First-principles data

Formula & Case & Theory & Remark & ¹⁷O QCC (C_Q) [MHz] \\
\hline
amorphous InGaZnO4 & O atom (bonded to 2 In and 1 Ga; 2.80 Å from the defect) at interstitial H (charge -1; as H on metal; nearest metals Ga at 1.8 Å, In at 2.0 Å, Ga at 2.9 Å, In at 2.9 Å and In at 3.0 Å) & HSE06 on r²SCAN geometries & such values missed their lab check; a learned potential made the glass; usually not the lowest form at this charge & 5.41 \\